r2SCAN meta-GGA predicts that Ba2CaP2 (space group Ibam, No. 72) has a ⟨ħω_LO⟩ of 22 meV. r2SCAN+rVV10 predicts that rhombohedral perovskite CsGeBr3 has a ⟨ħω_LO⟩ of 20 meV and a total (electronic + ionic) dielectric constant used for polaron modeling of 13.8. r2SCAN meta-GGA gives rock-salt BaO (space group Fm-3m) a ⟨ħω_LO⟩ of 50 meV. r2SCAN+rVV10 gives FrGeCl3 (space group Cmc21, No. 36) a ⟨ħω_LO⟩ of 24 meV and a total (electronic + ionic) dielectric constant used for polaron modeling of 10.0. r2SCAN meta-GGA gives Li2HfN2 (space group P-3m1) a ⟨ħω_LO⟩ of 72 meV, an ε∞ (polaron model input) of 6.43 and a total (electronic + ionic) dielectric constant used for polaron modeling of 32.4.